Calculated properties

Task: estimate the DD-PBE0 + transition-state theory with r2SCAN prefactors result for a doubly H-occupied O vacancy in amorphous indium gallium zinc oxide (In:Ga:Zn = 3:2:1) (average over sites) (remark: a learned potential made the glass; not checked against measurements; in r2SCAN it would probably ionise first at some sites).
Answer: log₁₀(k/s⁻¹), 2 M–H → M–H + hydroxyl via the lowest barrier, charge state 0, 100 °C -2.7, log₁₀(k/s⁻¹), 2 M–H → M–H + hydroxyl via the lowest barrier, charge state 0, 250 °C 1.7 and log₁₀(k/s⁻¹), 2 M–H → M–H + hydroxyl via the lowest barrier, charge state 0, 400 °C 4.2

Q: What does HSE06 + transition-state theory with r2SCAN prefactors give for interstitial H in non-crystalline In-W oxide of metal ratio In:W = 5:1 (average over sites) (remark: a learned potential made the glass; not checked against measurements; in r2SCAN it would probably ionise first at some sites)?
A: The log10 of the rate in Hz at 100 °C for the lowest-barrier hop that takes H off a metal and into a hydroxyl, charge -1 is 0.6, the log10 of the rate in Hz at 250 °C for the lowest-barrier hop that takes H off a metal and into a hydroxyl, charge -1 is 4.1 and the log10 of the rate in Hz at 400 °C for the lowest-barrier hop that takes H off a metal and into a hydroxyl, charge -1 is 6.1.